Computed values

compound	space group	case	functional	remark	net spin moment of the cell [μB]	largest spin moment on one atom [μB]
langasite-type Ba3Ga3Si2NbO14	-	Sb_Si, 1 in 4	mBEEF	-	0.999	0.253
Al2In3NP4	Cm, no. 8	Fe_Al (next to 4 P), 1 in 6	r2SCAN meta-GGA	doubtful: the moment doesn't fit the electron count, so bands are partly filled on this k-mesh	4.877	3.567